First-principles data

Q: What does ωB97X-D3(BJ) give for the gas-phase silylation Ir(acac)(cod) + Si2H6 → Ir(SiH3)(cod) + SiH3OC(CH3)(CHC(CH3)(O)) (acac: acetylacetonate, cod: 1,5-cyclooctadiene)?
A: The r_Ir–Si (new bond in product 1) is 2.38 Å, the Ir-Si Mayer BO (bond formed, product 1) is 0.93 and the Hirshfeld charge q(Ir) in the first product is 0.15 e.

Task: estimate the ωB97X-D3(BJ) result for the gas-phase silylation Ir(Me-amd)(CO)2 + SiH4 → Ir(SiH3)(CO)2 + HMe-amd (HMe-amd: N,N'-dimethylacetamidine, Me-amd: N,N'-dimethylacetamidinate).
Answer: r_Ir–Si (new bond in product 1) 2.30 Å, Ir-Si Mayer BO (bond formed, product 1) 1.12, Hirshfeld charge q(Ir) in the first product -0.03 e, newly formed H–N bond distance in product 2 1.00 Å and Mayer bond order of the new H-N bond in the second product 0.97